## MnNiLiO$_4$ [Imma, no. 74], start: r²SCAN+U
spin-polarised G0W0@r2SCAN+U (with PBEsol+U's spin-orbit coupling added) results
E$_g$ (G0W0+SOC, starting from r2SCAN+U): 1.21 eV
spin splitting of the conduction band edge (G0W0 on r2SCAN+U with SOC): 1.08 eV
energy of the lowest empty d state above the CBM (G0W0 on r2SCAN+U, with SOC): 0.00 eV

## Pb$_2$Sb$_2$Te$_5$ [P$\bar{3}$m1, no. 164], start: HSE06
G0W0@HSE06 results
minimum direct energy gap E$_g$ from HSE06-based G₀W₀: 0.56 eV
smallest vertical gap relative to the band gap E$_g$, both from HSE06-based G₀W₀: 0.00 eV